Simulation summary

We ran r2SCAN ΔSCF on r2SCAN+rVV10 geometries on an In atom (in C2H6In; bonded to 2 C, and to 2 O of the surface) of the adsorbed product of the step O-H* + InMe3 → O-InMe2* + CH4 on hydroxylated monoclinic ZrO2(-111), with 2.3 terminal OH, 2.3 bridging OH and 2.3 H2O per nm² (coverage 0.75 per nm²) (remark: not checked against measurements; the product may have lower forms) and found that its In 3d5/2 chemical shift with respect to In bonded to 3 C in trimethylindium (TMI) vapor is -1.06 eV, its initial-state contribution to the In 3d5/2 core-level shift relative to In bonded to 3 C in gaseous InMe3 is -0.01 eV and its final-state term of the In 3d5/2 CLS (total minus initial-state part) relative to In bonded to 3 C in gaseous InMe3 is -1.05 eV.

When a surface In atom (bonded to 5 O, and to N of the adsorbate; 0.9 Å below the adsorbate-free surface's top heavy atom) beside intact adsorbed aniline on bare bixbyite In2O3(111) (coverage 0.56 per nm²) is calculated with HSE06 ΔSCF on r2SCAN+rVV10 geometries, the In 3d5/2 binding energy shift relative to the substrate peak is -0.14 eV.

We ran PBEsol ΔSCF on r2SCAN+rVV10 geometries on a surface In atom (bonded to 3 P, and to O of the adsorbate; 2.6 Å below the adsorbate-free surface's top heavy atom) beside reacted RuO4 (split into O3Ru (on In and P) and O (on In and P)) on pristine InP (110) facet (surface concentration Γ = 0.68 nm⁻²) (remark: its lab check passed, but had no case like this; other products may be lower) and found that its In 3d5/2 binding energy shift relative to the substrate peak is 0.19 eV.

When an In atom (in C2H6In; bonded to 2 C, and to Ge of the surface) of reacted InMe3 (split into C2H6In (on Ge) and CH3 (on Ge)) on H-terminated Ge(100)-(2×1) (one H per dimer atom) (surface concentration Γ = 0.78 nm⁻²) is calculated with r2SCAN ΔSCF on r2SCAN+rVV10 geometries (remark: not checked against measurements; other products may be lower), the In 3d5/2 chemical shift with respect to In bonded to 3 C in trimethylindium (TMI) vapor is -1.19 eV, the initial-state contribution to the In 3d5/2 core-level shift relative to In bonded to 3 C in gaseous InMe3 is 0.86 eV and the final-state term of the In 3d5/2 CLS (total minus initial-state part) relative to In bonded to 3 C in gaseous InMe3 is -2.05 eV.

We ran r2SCAN ΔSCF on r2SCAN+rVV10 geometries on an In atom (bonded to 3 C, and to N of the surface) of intact adsorbed InMe3 on pristine GaN (10-10) facet (surface concentration Γ = 1.01 nm⁻²) (remark: not checked against measurements; at best metastable, as a reacted form is lower) and found that its In 3d5/2 chemical shift with respect to In bonded to 3 C in trimethylindium (TMI) vapor is -1.84 eV, its initial-state contribution to the In 3d5/2 core-level shift relative to In bonded to 3 C in gaseous InMe3 is -0.18 eV and its final-state term of the In 3d5/2 CLS (total minus initial-state part) relative to In bonded to 3 C in gaseous InMe3 is -1.66 eV.